First-principles data

Sn$_{2}$S$_{3}$Se in R$\bar{3}$m | HSE06 | calculated bandgap 1.44 eV
Pt$_{3}$SnS$_{2}$Se$_{6}$ in P3m1, As$_{Se}$ defect (site 6 of 6), 1 of 24 replaced | r²SCAN | electronic DOS in a window of about ±0.4 eV centered on the Fermi energy 0.149 states/eV per atom
Hf2SnGeO8 in Immm | MACE-MPA-0 (machine-learned potential) | isotropic shear modulus μ (Hill approximation) 93.56 GPa | E$_{Hill}$ 240.1 GPa | highest zone-center phonon frequency of the computed cell 751.1 cm⁻¹ | enthalpy of mixing ΔH$_{mix}$ from the Cmmm end members HfGeO$_{4}$ and HfSnO$_{4}$ 7.022 meV atom⁻¹ | Poisson's ratio from the Hill-averaged bulk and shear moduli 0.283 | longitudinal sound speed in the polycrystalline material 6.283 km/s
fcc Au, (111) face, 18.8 Å slab | GGA-PBEsol | electronic DOS in a window of about ±0.2 eV centered on the Fermi energy 0.298 states/eV per atom
beta-LiPb in Pm-3m, neutral Pb vacancy, 32-atom cell, Pb-rich | PBE+D3(BJ) (remark: doubtful: it includes the strain energy of another functional's geometry) | formation enthalpy 1.12 eV
KO4I in I41/a, (001) surface, 13.0 Å film | GGA-PBE | ⟨d$_{NN}$⟩ 1.978 Å | vertical distance between the film's topmost and bottommost nuclei 11.76 Å | shortest interatomic distance d$_{min}$ 1.794 Å
L12 Pt$_{3}$Mn, (111) face, 11.2 Å slab | PW91 | net magnetic moment μ 1.13 Bohr magnetons per atom
Zr$_{2}$Hf$_{2}$CN$_{3}$ in R3m | PET-OMat-S (machine-learned potential) | V/N 12.1 Å³ per atom